DFT results

compound	system	method	remark	result
bare Si(001)-2×1	band of the antisymmetric deformation of SnH3 bonded to Si (2 modes per cell) at the reacting site after the step SnH4(g) → SnH3* + H* (at the two atoms of one dimer (bare Si and bare Si)), cell area 2.4 nm²	r²SCAN+rVV10	not checked against measurements; this method's intensities are noisy on Si and Ge, and weak ones by twofold or more; the product may have lower forms	absolute IR intensity A per cell (E-field perpendicular to the surface) 7.7 km/mol
Ge(100)-(2×1) surface made up of H–Ge–Ge–OH dimers with all OH groups on one side of the row	band of the C-H stretch of CH2 bonded to C and N (the higher in wavenumber of 2 such; one mode per cell) at the reacting site after the step O-H* + Hf(NEtMe)4 → O-Hf(NEtMe)3* + HNEtMe, cell area 1.3 nm²	DFT (PBEsol)	not checked against measurements; the product may have lower forms	absolute IR intensity A per cell (E-field perpendicular to the surface) 1.5 km/mol
amorphous SiO2 with 4.1 OH per nm²	band of the O-H stretch of OH bonded to Si (2 modes per cell) at the reacting site before the step O-H* + SiCl4 → O-SiCl3* + HCl, 1.5 nm² cell	DFT (PBEsol)	not checked against measurements; one small patch, and a learned potential made the glass	absolute IR intensity A per cell (E-field perpendicular to the surface) 67 km/mol
hydroxylated α-Al2O3(0001), with 15.3 bridging OH per nm²	band of the bend of OH bonded to two Al (the highest in wavenumber of 4 such; one mode per cell) at the reacting site after the step O-H* + O-MoF5* → (O)2MoF4* + HF (earlier: MoF6 binds at O-H and loses F as HF), 1.4 nm² cell	DFT (PBEsol)	not checked against measurements; the product may have lower forms; rough, from few k-points	IR intensity per cell summed over both in-plane directions 51 km/mol
(10-10) face of AlN whose topmost Al atoms each carry one NH2 and whose topmost N atoms each carry one H	band of the symmetric N-H stretch of weakly hydrogen-bonded NH2 bonded to Al (3 modes per cell) at the reacting site after the step N-H* + HfCl4 → N-HfCl3* + HCl, cell area 0.9 nm²	rev-vdW-DF2	not checked against measurements; the product may have lower forms	absolute IR intensity A per cell (E-field perpendicular to the surface) 13 km/mol
GaN(0001) with 0.75 ML NH2 and 0.25 ML NH3 on the top-layer Ga atoms	band of the scissor of NH2 bonded to Ga (mixed with the antisymmetric deformation of NH3 bonded to Ga; the highest in wavenumber of 4 such; one mode per cell), cell area 1.0 nm²	DFT (PBEsol)	not checked against measurements; the slab has an unscreened polarization field; rough, from few k-points	IR intensity per cell summed over both in-plane directions 0.0 km/mol
β-Si3N4(0001) with NH2 and NH coverages of 6.0 and 6.0 nm⁻²	band of the antisymmetric N-H stretch of weakly hydrogen-bonded NH2 bonded to Si (4 modes per cell) at the reacting site before the step N-MoF5* + NH3 → N-MoF4(NH2)* + HF (earlier: MoF6 binds at N-H and loses F as HF; one surface proton had also moved), cell area 1.5 nm²	rev-vdW-DF2	not checked against measurements	absolute IR intensity A per cell (E-field perpendicular to the surface) 13 km/mol
(110) face of GaAs whose topmost Ga atoms each carry one OH and whose topmost As atoms each carry one H	band of the O-H stretch of OH bonded to Ga (6 modes per cell), cell area 1.4 nm²	DFT (PBEsol)	not checked against measurements	absolute IR intensity A per cell (E-field perpendicular to the surface) 64 km/mol